{"compound": "cubic Hf1 Ru3", "space_group": "Pm-3m", "method": "r2SCAN meta-GGA", "density of states within about 0.2 eV of the Fermi level [states/eV per atom]": 1.044, "mean Fermi velocity [10⁵ m/s]": 4.896, "spin polarisation near the Fermi level [%]": -2.50, "largest spin moment on one atom [μB]": 0.083}
{"compound": "Ag2AuSn", "space_group": "Fm-3m", "system": "on the lattice of Ag2NiSn", "method": "AM05", "density of states within about 0.2 eV of the Fermi level [states/eV per atom]": 0.227, "mean Fermi velocity [10⁵ m/s]": 11.99}
{"compound": "WRuAl3", "space_group": "I4mm", "method": "DFT (PBEsol)", "density of states within about 0.2 eV of the Fermi level [states/eV per atom]": 0.746}
{"compound": "hexagonal Ag3 Cd1", "space_group": "P6_3/mmc", "system": "uniaxial [0001] strain of -0.75%", "method": "DFT (PBEsol)", "density of states within about 0.2 eV of the Fermi level [states/eV per atom]": 0.223, "energy relative to the unstrained cell [meV/atom]": 0.552, "uniaxial stress, positive in tension [GPa]": -0.990}
{"compound": "Sr2MgIrO6", "space_group": "Fm-3m", "method": "LAK", "density of states within about 0.2 eV of the Fermi level [states/eV per atom]": 0.706}
{"compound": "orthorhombic C2 Hf4 N3 Zr1", "space_group": "Imm2", "system": "under biaxial strain of -0.5% in the (001) plane", "method": "TPSS", "density of states within about 0.2 eV of the Fermi level [states/eV per atom]": 0.264}
{"compound": "trigonal Hf2 Se4 Te2 Ti1", "space_group": "P3m1", "method": "DFT-LDA", "density of states within about 0.2 eV of the Fermi level [states/eV per atom]": 0.326}
{"compound": "cubic Ag5 Zr1", "space_group": "F-43m", "method": "DFT-LDA", "density of states within about 0.2 eV of the Fermi level [states/eV per atom]": 0.653}
{"compound": "hexagonal Nb1 Se4 W1", "space_group": "P-6m2", "method": "rev-vdW-DF2", "density of states within about 0.2 eV of the Fermi level [states/eV per atom]": 0.472}
{"compound": "tetragonal Hg1 Ru2 Si1", "space_group": "P4/mmm", "system": "uniaxial [110] strain of +2.4%", "method": "DFT (PBEsol)", "density of states within about 0.2 eV of the Fermi level [states/eV per atom]": 1.082, "mean Fermi velocity [10⁵ m/s]": 3.082, "energy relative to the unstrained cell [meV/atom]": 5.132, "uniaxial stress, positive in tension [GPa]": 4.987}
{"compound": "rhombohedral C1 Mo1 N1 Ti1", "space_group": "R3m", "method": "SCAN", "density of states within about 0.2 eV of the Fermi level [states/eV per atom]": 0.369, "mean Fermi velocity [10⁵ m/s]": 5.456}
{"compound": "simple cubic Bi", "method": "DFT (PBE)", "density of states within about 0.2 eV of the Fermi level [states/eV per atom]": 0.564, "mean Fermi velocity [10⁵ m/s]": 16.48}